With DD-r2SCANH with spin-orbit coupling, we obtain for hexagonal Tl3AsO4 (P6_3) a calculated energy band gap of 3.84 eV.
Calculations on cubic PtZnGa (F-43m) with r²SCAN yield a calculated energy band gap of 0.00 eV.
With r²SCAN, we obtain for trigonal Zr5AlC3H (P3m1) a calculated energy band gap of 0.00 eV.
With GGA-PBEsol, we obtain for Zr(SO4)(SeO3) (P3) a calculated energy band gap of 4.33 eV.
With r²SCAN, we obtain for rhombohedral Sn2SbCl (R-3m) a calculated energy band gap of 0.00 eV.
Calculations on triclinic Li3Sc(BO3)2 (P1) with HSE yield a calculated energy band gap of 6.71 eV.
Calculations on monoclinic Tl3SCl (C2/m) with HSE yield a calculated energy band gap of 0.72 eV.
Calculations on Cd7In2Te10 (C2) with DD-RSH-CAM with spin-orbit coupling yield a calculated energy band gap of 1.52 eV.
With GGA-PBEsol, we obtain for tetragonal SrMg2Al2 (I4/mmm) a calculated energy band gap of 0.00 eV.
Calculations on cubic Rb3Lu2(AsO4)3 (Ia-3d) with r²SCAN yield a calculated energy band gap of 3.82 eV.
Calculations on orthorhombic K3Si3B2O10Cl (P2_12_12) with HSE yield a calculated energy band gap of 6.88 eV.
With evGW0, we obtain for orthorhombic Zn2PCl (Pna2_1) a calculated energy band gap of 3.60 eV.